Simulation summary

Q: What does DFT-r2SCAN give for RbY2CuS4 (space group Cmcm)?
A: The mean longitudinal optical phonon energy is 35 meV.

Q: What does r2SCAN+U give for F4NaV (space group P21/c)?
A: The mass-specific isochoric heat capacity at 298 K is 0.835 J/g·K.